Calculated properties

- RhPtGaAl in P4mm: DFT (r2SCAN) real part of the dielectric function at 633 nm -4.3, dielectric loss factor ε″ at 633 nm wavelength 9.0
- Ti10Sb6P in P-31m: DFT (r2SCAN) bulk modulus 126 GPa
- CsPaOSe2 in P2_1/m: r2SCAN+rVV10 shifted to the HSE06 gap refractive index in the long-wavelength limit 2.17, clamped-ion dielectric permittivity ε(∞) 4.70, refractive index at a wavelength of 589 nm 2.31, static electronic birefringence 0.286, birefringence Δn at 589 nm 0.393, Abbe's number 10
- Sr2Os3B5 in C2: DFT (r2SCAN) real part of the dielectric function at 633 nm 8.6, dielectric loss factor ε″ at 633 nm wavelength 12
- Ba2PtSi3 in Fmmm: DFT (r2SCAN) ratio of absorption cross-section to particle volume for a small sphere suspended in water at wavelengths of 400 to 700 nm 15 μm²/μm³, ratio of absorption cross-section to particle volume for a small sphere suspended in water at wavelengths of 700 to 1350 nm 8.5 μm²/μm³
- ZrV6P4 in P-6m2: DFT (r2SCAN) density of states at the Fermi level 0.52 per eV per atom
- Ca4InSn3 in Pmm2: DFT (r2SCAN) mean imaginary dielectric constant ε₂ due to interband transitions at wavelengths of 800 to 2500 nm 8.5
- C5H8N4O3 in P2_1: r2SCAN+rVV10 average Bader volume of C 9.0 Å3, average Bader volume of H 4.0 Å3, average Bader volume of O 16.0 Å3, average Bader volume of N 13.2 Å3